Calculations on NiAs-type AlAs (space group P63/mmc) (+2% uniaxial strain along [0001], other dimensions held) with r2SCAN yield a lowest optical phonon frequency at Γ (imaginary shown as negative) of 146.0 1/cm.

With HSE06, we obtain for SiC (space group P3m1) (under uniaxial strain of +1.5% in the [11-20] direction) a calculated smallest direct gap of 3.822 eV, a strain energy of 3.493 meV per atom and a uniaxial stress σ (positive in tension) of 7.187 GPa. In experiments on unstrained SiC (3C, F-43m), the smallest direct gap is 6.0 eV (298 K).

Calculations on Ba4SiGeO8 (space group Pmn21) with SevenNet-0 (machine-learned potential) (remark: doubtful: the cell and its end members may not have kept one structure) yield an enthalpy of mixing ΔH_mix from the Pnma end members Ba2SiO4 and Ba2GeO4 of 3.143 meV per atom.

With WC, we obtain for CsKSb2O4 (space group C2) (remark: doubtful: it includes the strain energy of another functional's geometry) an E_form of -1.53 eV per atom.

With PBEsol, we obtain for ZrHf3C4 (space group Pmmm) an electron-phonon coupling constant λ of 0.178 and an electron mean free path λ (300 K) of 22.62 nm.

Calculations on In3AlNAs3 (space group Cm) with MACE-MPA-0 (machine-learned potential) yield an E_form of -0.18 eV per atom.

Calculations on LuRhF6 (space group R-3) with WC yield an atomic volume of 14.8 Å3/atom.

Calculations on MoSiB4 (space group P6/mmm) with rSCAN yield an atomic volume of 8.8 Å3/atom.

Calculations on K2CrH5 (space group P4/mmm) with r2SCAN (remark: not the ground state) yield a max. Γ phonon freq. (computed cell) of 1544 1/cm and a largest on-site spin moment of 2.331 Bohr magnetons.

With r2SCAN, we obtain for CdHgS2 (space group R3m) (under an applied pressure of 1.5 GPa) (remark: without LO-TO splitting) a maximum zone-center phonon frequency (no LO-TO splitting) of 301 1/cm.

With LDA, we obtain for K3NaC4N4 (space group Fmm2) (remark: doubtful) an electron effective mass m* of 1.50 m_e.

With MS2, we obtain for In2ZrH6 (space group P-3m1) (remark: doubtful: it includes the strain energy of another functional's geometry) an E_form of 0.19 eV per atom.

Calculations on Cd4SSe2Te (space group P-4m2) with LDA yield a hole effective mass mh* harmonically averaged over directions of 0.112 m_e, an isotropic shear modulus μ (Hill approximation) of 16.19 GPa, a Hill-averaged Young's modulus of 44.36 GPa, a single-crystal elastic constant C11 of 85.84 GPa and a single-crystal elastic constant C12 of 36.88 GPa.

With SCAN+rVV10, we obtain for In2C3N6 (space group R32) an electron effective mass m* of 1.20 m_e.

Calculations on La2AlGa (space group C2) with HSE03 yield an atomic volume of 29.0 Å3/atom.

Calculations on PdAl2 (space group Fm-3m) with PBEsol (remark: without LO-TO splitting) yield a maximum zone-center phonon frequency (no LO-TO splitting) of 284 1/cm.

With PET-MAD-S 1.6 (machine-learned potential), we obtain for Zr4Si2CN (space group P-3m1) an E_form of -1.06 eV per atom.

With PET-OMat-S (machine-learned potential), we obtain for Au2CdSnTe4 (space group I-42m) an atomic volume of 34.4 Å3/atom.

With optB88-vdW, we obtain for ZnHfPtPd (space group F-43m) (remark: doubtful: it includes the strain energy of another functional's geometry) an E_form of -0.86 eV per atom.

Calculations on Ba2CuO3 (space group Immm) (+1.5% equibiaxial strain in (001)) with LDA yield an electronic DOS in a window of about ±0.2 eV centered on the Fermi energy of 0.117 states/eV per atom.

Calculations on BaZn (space group R-3m) with PBEsol yield an E_form of -0.17 eV per atom.

With SevenNet-0 (machine-learned potential), we obtain for Cd2Fe3Si (space group R-3m) (+0.8% biaxial strain in the (0001) plane) an atomic volume of 14.7 Å3/atom.

With PBEsol, we obtain for Ba2Y2LiAg3 (space group I4mm) (under uniaxial strain of -1% in the [001] direction) an atomic volume of 27.4 Å3/atom.

With SevenNet-l3i5 (machine-learned potential), we obtain for TiTaC (space group R3m) a bulk modulus B of 157 GPa.

With r2SCAN, we obtain for SrIr3Ga2 (space group P6/mmm) an isotropic shear modulus μ (Hill approximation) of 77.72 GPa, a Hill-averaged Young's modulus of 201.6 GPa, a single-crystal elastic constant C11 of 253.6 GPa, a single-crystal elastic constant C12 of 88.10 GPa, a single-crystal elastic constant C13 of 133.6 GPa and a single-crystal elastic constant C33 of 285.0 GPa.

With r2SCAN+rVV10, we obtain for HfZrSnTe6 (space group P3m1) an atomic volume of 31.7 Å3/atom.

Calculations on PdAlSn (space group F-43m) with r2SCAN+D3(BJ)-ATM yield an atomic volume of 19.3 Å3/atom.

With HSE06, we obtain for In3NAs2 (space group P3m1) (-2% equibiaxial strain in (10-10)) an electronic DOS in a window of about ±0.2 eV centered on the Fermi energy of 0.062 states/eV per atom, a strain energy of 6.768 meV per atom and a mean in-plane stress (negative in compression) of -2.362 GPa.

With evGW0@r2SCAN, we obtain for SrCaAuSb (space group F-43m) (under uniaxial strain of +0.75% in the [100] direction) a calculated smallest direct gap of 0.799 eV.

With PBEsol, we obtain for Au3TaSe2Te2 (space group Cmm2) (remark: without LO-TO splitting) a maximum zone-center phonon frequency (no LO-TO splitting) of 243 1/cm.

Calculations on ZrTi3S8 (space group R-3m) with HSE06 yield a hole effective mass mh* harmonically averaged over directions of 0.318 m_e.

Calculations on ZrNb2CN2 (space group I4/mmm) with r2SCAN yield a ρλ product along [001] of 21.14 10⁻¹⁶ Ω m².